Computed values

With r2SCAN+rVV10, we obtain for As₂Se₃ (R3̄m) an enthalpy of formation of -0.1 eV/atom. In experiments on As2Se3 (phase not stated), the formation enthalpy is -102.6 kJ/mol.
With DFT-r2SCAN, we obtain for Ba₃BiN₆ (Pm3̄) an enthalpy of formation of -0.4 eV/atom.
Calculations on GeSi5As4 (C2/m) with DFT-r2SCAN yield an enthalpy of formation of -0.1 eV/atom.
Calculations on Ga₂O₃ (Immm) with r2SCAN+U yield an enthalpy of formation of -2.1 eV/atom. When Ga2O3 (C2/m) is measured, the formation enthalpy is -1080 kJ/mol (298 K).